Computed values

Q: What does HSE06@PBE give for CsRbRe2N4F4 [C2]?
A: The computed band-gap energy is 2.06 eV.

Task: estimate the HSE06@PBE result for a sheet of BaSnF4 [P4/nmm] (2 layers).
Answer: computed direct gap E_g,dir 4.346 eV

Task: estimate the PBE+D3 result for the (11-20) surface of CdHgSeTe [R3m] (8.9 Å film).
Answer: computed direct gap E_g,dir 1.034 eV

Q: What does GGA-PBEsol give for S_N in osbornite (titanium mononitride) (1 of 16 replaced)?
A: The cell parameter a is 4.256 Å, the ⟨d⟩ from the doped site to its 6 NNs is 2.312 Å and the per-atom volume change ΔV/V_0 is 3.756 %.

Q: What does SCAN give for P substituting for C (site 3 of 5) in Ti2NbTa2C5 [R3m] (5% P)?
A: The density of electronic states g(E) within roughly 0.4 eV on either side of the Fermi level is 0.297 states/eV per atom.

Q: What does GGA-PBE give for Zn_Ni (site 2 of 2) in CoNi4Si10 [#71] (1 of 8 replaced)?
A: The cell parameter a is 3.859 Å, the cell length b is 5.494 Å, the lattice parameter c is 19.30 Å, the ⟨d⟩ from the doped site to its 8 NNs is 2.483 Å and the per-atom volume change ΔV/V_0 is 3.119 %.

Task: estimate the GGA-PBEsol result for Hg4SeS3 [P-43m].
Answer: atomic volume 26.3 Å^3/atom

Q: What does HSE06@PBE give for BeO2Zn (110) [#122] (film thickness 7.6 Å)?
A: The VBM depth below vacuum is 7.70 eV.